Simulation summary

crystal	space group	system	theory	remark	result	lab value
Cd5SSe3Te	R3m	+2.4% uniaxial strain along [11-20]	r2SCAN	without LO-TO splitting	maximum zone-center phonon frequency (no LO-TO splitting) 273 1/cm	-
LiCaZnF6	P312, trigonal	-	HSE06	doubtful: the run may have ended in a false, metastable or unconverged electronic or spin state	lowest zone-center optical phonon frequency (negative if imaginary) -382.5 1/cm	-
Cd2PAt	I-42d, tetragonal	-	PBEsol	without LO-TO splitting	maximum zone-center phonon frequency (no LO-TO splitting) 354 1/cm	-
AuCu2SbS4	I-42m, tetragonal	-	PBEsol+D3(BJ)	-	electronic density of states near the Fermi level (within about 0.2 eV) 0.150 states/eV per atom	-
Sb4AlNAs4	I-4, tetragonal	-	AM05	-	enthalpy of formation 0.22 eV/atom	-
MgZn5S6	P3m1, trigonal	-	PBEsol	-	static dielectric constant ε0 8.6	-
FrCsAt2	P4/mmm, tetragonal	-0.8% isotropic strain within the (001) plane	r2SCAN	-	lowest zone-center optical phonon frequency (negative if imaginary) 30.37 1/cm; average ε∞ 3.476; isotropically averaged refractive index n(λ → ∞) 1.864; optical anisotropy Δn (ne − no) 0.001	-
Ti2WAl5	Pmmm, orthorhombic	-	HSE06	without LO-TO splitting	maximum zone-center phonon frequency (no LO-TO splitting) 369 1/cm	-
2H-SiC	P63mc	+4.5% shear strain between [11-20] and [1-100]	HSE06	-	calculated bandgap 2.95 eV	unstrained SiC (2H, P63mc): band gap = 3.3 eV (298 K, indirect, approximate)
Zr4Rh4BiSb3	P-43m, cubic	-	optB88-vdW	-	volume 21.4 Å³/atom	-
Nb2W4Mo3	P-3m1, trigonal	-	r2SCAN	-	unit-cell parameter a 4.508 Å; c 8.289 Å; ρ 13.76 g/cm^3; mean nearest-neighbour (NN) spacing 2.740 Å	-
CsRb2NbSe3Te	Cm, monoclinic	-	PBEsol	-	Voigt–Reuss–Hill shear modulus 6.09 GPa; VRH Young's modulus 15.83 GPa; maximum zone-centre vibrational frequency of the computational cell 317.6 1/cm; νH 0.298; polycrystalline P-wave velocity 2.260 km s⁻¹; polycrystalline shear wave velocity 1.211 km s⁻¹	-
CaPt3B	P4mm, tetragonal	lattice fixed to that of LaPt3B	PBEsol	-	ρ0λ along c 12.51 10⁻¹⁶ Ω m²	-
Ti2Fe3S4	Cm, monoclinic	-	PBEsol	doubtful: two programs disagree under PBEsol	ΔE_mix vs. I4/m Ti5S4 and I4/m Fe5S4 35.56 meV per atom	-
ScAlN2	R-3m, rhombohedral	+2.25% [1-100]/[11-20] shear strain	PBEsol on HSE06 bands + SOC	-	one-third of the trace of the electron mobility tensor at room temperature 520.2 cm²/Vs; directionally averaged hole mobility at room temperature 350.3 cm²/Vs	-
LuAu4In	Cmmm	-	PBEsol	-	volume 18.7 Å³/atom	-